First-principles data

When Pca2₁ Hf0.5Zr0.5O2 with La on 9.38% and V on 9.38% of the cation sites (relaxed lattice parameters and positions (zero stress), one Hf13Zr13La3V3O64 SQS, no configurational averaging) is calculated with DFT-PBEsol (remark: not checked against measurements; the polar phase is strongly distorted), the lattice parameter a is 5.370 Å, the unit-cell parameter b is 5.063 Å and the unit-cell edge c is 5.107 Å. When Be/Ge co-doped rocksalt AlN with 16.7% Be and 16.7% Ge on the cation sites (relaxed lattice parameters and positions (zero stress), one Al32Be8Ge8N48 SQS, no configurational averaging) is calculated with DFT (LDA) (remark: not checked against measurements), the lattice parameter a is 4.010 Å. When Be/Zr co-doped rocksalt GaN with 25% Be and 25% Zr on the cation sites (relaxed lattice parameters and positions (zero stress), one Ga24Be12Zr12N48 SQS, no configurational averaging) is calculated with DFT (LDA) (remark: not checked against measurements), the lattice parameter a is 4.292 Å. We ran DFT-PBEsol on rock salt GaN with Li on 2.08% of the cation sites and Si on 4.17% of the cation sites (stress-free, one quasi-random Ga45Si2LiN48 cell) (remark: not checked against measurements) and found that its lattice parameter a is 4.210 Å.